## In2HfBr5I (I4mm)
LDA results
calculated E_g: 2.33 eV

## TlPbCl3 (Pnma, #62), at the lattice parameters of TlPbBr3
r²SCAN0 results
remark: doubtful: a control may not isolate what it is meant to, or may not be quite as described
calculated E_g: 5.04 eV